Computed values

* CaGaAlSe₂S₂ (space group P2₁), (010)-plane biaxial strain: +1.6%: r²SCAN energy relative to the unstrained structure 4.336 meV per atom, average of the two in-plane principal stresses (tension taken as positive) 1.730 GPa
* CuIr₃ (space group Cmmm), +2.4% axial strain in the [100] direction: PET-OMat-S (machine-learned potential) energy relative to the unstrained structure 6.687 meV per atom, axial stress under uniaxial loading (tensile positive) 6.057 GPa